Relaxed structures from a DFT study of N on O's site next to a vacancy of Y in Y2O3 (Ia-3)

They can include metastable forms, forms that only their symmetry keeps from distorting, and reference structures, such as a clean host or a free molecule. Many lattices were held, and may come from another functional. Learned potentials proposed many of the starting structures, and made any amorphous part.

A supercell with the defect (1 N, 47 O and 31 Y atoms, net moment 2 μB), relaxed in r2SCAN:
79
Lattice="0 10.6089 0 0 0 -10.6089 -10.6089 0 0" pbc="T T T"
Y -5.328 0.032 -10.606
Y -5.281 5.274 -10.606
Y -0.087 0.084 -10.539
Y -10.517 5.223 -10.541
Y -2.752 7.695 -10.518
Y -7.858 8.222 -10.52
O -6.808 1.362 -9.545
O -3.8 3.943 -9.545
O -9.075 6.644 -9.537
O -1.531 9.271 -9.539
O -1.053 1.522 -9.237
O -9.553 3.785 -9.238
O -1.381 6.366 -9.226
O -4.278 6.824 -9.229
O -6.33 9.091 -9.23
O -9.227 9.546 -9.218
O -3.933 1.057 -9.124
O -6.675 4.248 -9.124
Y -5.304 2.652 -8.28
Y 0.001 7.957 -8.32
Y -2.329 0.009 -7.901
Y -8.279 5.296 -7.901
Y -2.984 5.319 -7.934
Y -7.625 10.595 -7.933
Y 0 2.653 -7.576
Y -5.305 7.958 -7.55
O -9.226 1.045 -6.832
O -1.383 4.261 -6.832
O -6.687 6.338 -6.774
O -3.922 9.576 -6.773
O -6.35 1.485 -6.685
O -4.258 3.82 -6.687
O -9.586 6.816 -6.712
O -1.024 9.097 -6.712
O -1.487 1.389 -6.372
O -9.123 3.916 -6.371
O -3.822 6.696 -6.372
O -6.786 9.218 -6.373
Y -7.965 2.333 -5.331
Y -2.645 2.97 -5.332
Y -5.299 5.327 -5.308
Y -0.021 5.374 -5.264
Y -10.588 10.54 -5.265
Y -5.311 10.586 -5.306
Y -8.025 7.595 -5.225
Y -2.584 8.318 -5.224
O -3.85 1.399 -4.273
O -6.76 3.905 -4.274
O -1.675 6.545 -4.332
O -8.934 9.369 -4.338
O -9.079 6.093 -3.969
O -1.53 9.821 -3.969
O -9.544 1.543 -3.932
O -1.067 3.759 -3.933
O -6.302 6.79 -3.892
O -4.305 9.124 -3.891
O -6.676 1.054 -3.804
O -3.936 4.248 -3.806
Y -5.305 2.651 -3.011
Y -8.252 0.038 -2.771
Y -2.362 5.26 -2.773
Y -3.007 0.023 -2.676
Y -7.6 5.281 -2.677
Y 0 2.652 -2.33
Y -5.304 7.957 -2.299
O -1.395 1.093 -1.462
O -9.211 4.21 -1.463
O -3.788 6.402 -1.463
O -6.816 9.513 -1.465
O -4.281 1.527 -1.357
O -6.326 3.779 -1.357
N -0.332 7.565 -1.225
O -10.114 8.516 -1.235
O -9.131 1.262 -1.046
O -1.476 4.044 -1.047
O -6.742 6.655 -1.014
O -3.867 9.261 -1.012
Y -2.675 2.351 -0.002
Y -7.932 2.954 -0.003

A supercell with the defect (1 N, 47 O and 31 Y atoms, net moment 2 μB), relaxed in HSE06:
79
Lattice="0 10.6089 0 0 0 -10.6089 -10.6089 0 0" pbc="T T T"
Y -5.327 0.033 -10.605
Y -5.282 5.272 -10.604
Y -0.09 0.089 -10.533
Y -10.515 5.217 -10.535
Y -2.759 7.695 -10.512
Y -7.85 8.222 -10.513
O -6.805 1.364 -9.545
O -3.804 3.941 -9.546
O -9.073 6.643 -9.533
O -1.532 9.272 -9.536
O -1.054 1.52 -9.236
O -9.553 3.787 -9.237
O -1.382 6.368 -9.231
O -4.277 6.822 -9.227
O -6.331 9.094 -9.227
O -9.227 9.545 -9.222
O -3.933 1.057 -9.124
O -6.675 4.248 -9.124
Y -5.305 2.652 -8.283
Y 0 7.956 -8.323
Y -2.327 0.006 -7.897
Y -8.282 5.298 -7.897
Y -2.988 5.315 -7.933
Y -7.622 10.598 -7.932
Y -0.001 2.653 -7.571
Y -5.305 7.957 -7.545
O -9.225 1.047 -6.83
O -1.385 4.26 -6.83
O -6.689 6.341 -6.771
O -3.92 9.573 -6.77
O -6.353 1.485 -6.686
O -4.257 3.82 -6.688
O -9.586 6.816 -6.711
O -1.026 9.096 -6.712
O -1.485 1.39 -6.375
O -9.125 3.914 -6.374
O -3.83 6.69 -6.374
O -6.779 9.222 -6.375
Y -7.966 2.333 -5.332
Y -2.645 2.97 -5.334
Y -5.303 5.326 -5.309
Y -0.02 5.376 -5.261
Y -10.59 10.538 -5.263
Y -5.308 10.587 -5.307
Y -8.026 7.596 -5.223
Y -2.584 8.317 -5.221
O -3.856 1.402 -4.27
O -6.756 3.902 -4.27
O -1.671 6.544 -4.321
O -8.936 9.371 -4.331
O -9.062 6.083 -3.986
O -1.547 9.83 -3.986
O -9.541 1.543 -3.931
O -1.07 3.758 -3.933
O -6.305 6.788 -3.89
O -4.304 9.125 -3.889
O -6.675 1.056 -3.808
O -3.938 4.246 -3.81
Y -5.306 2.651 -3.013
Y -8.249 0.047 -2.777
Y -2.366 5.251 -2.778
Y -3.011 0.024 -2.68
Y -7.597 5.281 -2.68
Y 0 2.652 -2.326
Y -5.304 7.957 -2.297
O -1.396 1.091 -1.456
O -9.211 4.212 -1.458
O -3.779 6.402 -1.46
O -6.824 9.513 -1.46
O -4.278 1.525 -1.357
O -6.33 3.781 -1.357
N -0.317 7.57 -1.224
O -10.106 8.511 -1.236
O -9.139 1.268 -1.049
O -1.468 4.038 -1.05
O -6.733 6.657 -1.014
O -3.876 9.258 -1.014
Y -2.676 2.345 0
Y -7.932 2.959 -0.001

A supercell with the defect (1 N, 47 O and 31 Y atoms, net moment 2 μB), relaxed in PBEsol:
79
Lattice="0 10.6089 0 0 0 -10.6089 -10.6089 0 0" pbc="T T T"
Y -5.321 0.033 -10.607
Y -5.283 5.272 -10.607
Y -0.092 0.09 -10.534
Y -10.522 5.221 -10.536
Y -2.754 7.687 -10.511
Y -7.845 8.225 -10.508
O -6.798 1.364 -9.545
O -3.808 3.939 -9.544
O -9.077 6.646 -9.529
O -1.526 9.27 -9.532
O -1.054 1.516 -9.237
O -9.548 3.791 -9.234
O -1.386 6.364 -9.207
O -4.28 6.814 -9.226
O -6.327 9.096 -9.228
O -9.224 9.544 -9.227
O -3.928 1.059 -9.13
O -6.677 4.246 -9.13
Y -5.303 2.653 -8.289
Y 0.001 7.955 -8.326
Y -2.321 0.007 -7.899
Y -8.284 5.299 -7.9
Y -2.992 5.314 -7.931
Y -7.617 10.601 -7.934
Y -10.608 2.655 -7.572
Y -5.303 7.957 -7.545
O -9.219 1.052 -6.828
O -1.388 4.253 -6.824
O -6.69 6.344 -6.768
O -3.915 9.572 -6.77
O -6.352 1.482 -6.69
O -4.257 3.821 -6.687
O -9.584 6.812 -6.71
O -1.021 9.105 -6.711
O -1.476 1.391 -6.376
O -9.13 3.916 -6.376
O -3.833 6.693 -6.376
O -6.774 9.223 -6.38
Y -7.963 2.334 -5.337
Y -2.641 2.975 -5.334
Y -5.3 5.328 -5.309
Y -0.022 5.374 -5.266
Y -10.583 10.543 -5.266
Y -5.305 10.588 -5.312
Y -8.022 7.592 -5.226
Y -2.583 8.325 -5.227
O -3.853 1.402 -4.272
O -6.752 3.905 -4.272
O -1.677 6.542 -4.335
O -8.925 9.377 -4.333
O -9.064 6.084 -3.988
O -1.542 9.832 -3.989
O -9.535 1.545 -3.933
O -1.069 3.764 -3.931
O -6.305 6.786 -3.89
O -4.302 9.13 -3.891
O -6.669 1.066 -3.819
O -3.931 4.246 -3.815
Y -5.3 2.655 -3.017
Y -8.235 0.058 -2.781
Y -2.362 5.258 -2.776
Y -3.014 0.024 -2.682
Y -7.594 5.28 -2.68
Y 0.001 2.654 -2.323
Y -5.302 7.956 -2.293
O -1.397 1.094 -1.456
O -9.21 4.207 -1.456
O -3.792 6.403 -1.458
O -6.817 9.51 -1.459
O -4.278 1.522 -1.36
O -6.329 3.783 -1.36
N -0.373 7.497 -1.16
O -10.177 8.461 -1.212
O -9.137 1.265 -1.05
O -1.471 4.037 -1.049
O -6.738 6.656 -1.015
O -3.869 9.257 -1.015
Y -2.677 2.344 -0.003
Y -7.932 2.962 -0.002

A supercell with the defect (1 N, 47 O and 31 Y atoms, net moment 2 μB), relaxed in RPBE:
79
Lattice="0 10.6089 0 0 0 -10.6089 -10.6089 0 0" pbc="T T T"
Y -5.322 0.033 -10.608
Y -5.282 5.273 -10.608
Y -0.094 0.086 -10.545
Y -10.519 5.225 -10.546
Y -2.746 7.689 -10.524
Y -7.852 8.223 -10.522
O -6.811 1.358 -9.549
O -3.794 3.946 -9.548
O -9.068 6.644 -9.541
O -1.536 9.273 -9.543
O -1.044 1.528 -9.243
O -9.558 3.779 -9.241
O -1.377 6.362 -9.214
O -4.282 6.829 -9.233
O -6.324 9.082 -9.234
O -9.231 9.548 -9.231
O -3.931 1.053 -9.118
O -6.673 4.252 -9.118
Y -5.303 2.653 -8.28
Y -10.607 7.956 -8.322
Y -2.326 0.008 -7.899
Y -8.278 5.299 -7.901
Y -2.981 5.32 -7.933
Y -7.627 10.595 -7.936
Y -10.607 2.655 -7.572
Y -5.302 7.957 -7.549
O -9.228 1.037 -6.838
O -1.378 4.27 -6.835
O -6.682 6.334 -6.78
O -3.922 9.581 -6.781
O -6.347 1.491 -6.684
O -4.261 3.813 -6.681
O -9.586 6.826 -6.705
O -1.017 9.092 -6.705
O -1.488 1.387 -6.364
O -9.117 3.92 -6.365
O -3.813 6.694 -6.366
O -6.792 9.222 -6.369
Y -7.963 2.334 -5.332
Y -2.64 2.975 -5.329
Y -5.297 5.33 -5.306
Y -0.018 5.385 -5.256
Y -10.585 10.532 -5.255
Y -5.307 10.587 -5.309
Y -8.028 7.6 -5.216
Y -2.576 8.317 -5.217
O -3.839 1.398 -4.277
O -6.766 3.91 -4.277
O -1.658 6.561 -4.318
O -8.942 9.359 -4.315
O -9.545 1.549 -3.935
O -1.057 3.761 -3.933
O -9.096 6.118 -3.942
O -6.302 6.8 -3.896
O -4.303 9.116 -3.897
O -1.509 9.8 -3.943
O -6.668 1.051 -3.797
O -3.932 4.261 -3.794
Y -5.3 2.656 -3.01
Y -8.246 0.042 -2.768
Y -2.35 5.275 -2.765
Y -3.001 0.019 -2.679
Y -7.606 5.285 -2.678
Y -10.608 2.654 -2.331
Y -5.302 7.957 -2.299
O -1.393 1.092 -1.473
O -9.213 4.21 -1.472
O -3.794 6.401 -1.47
O -6.814 9.512 -1.47
O -4.282 1.534 -1.354
O -6.324 3.772 -1.354
N -0.385 7.5 -1.273
O -10.167 8.459 -1.311
O -9.125 1.253 -1.04
O -1.483 4.049 -1.039
O -6.751 6.65 -1.013
O -3.855 9.264 -1.013
Y -2.674 2.354 -0.004
Y -7.934 2.952 -0.003
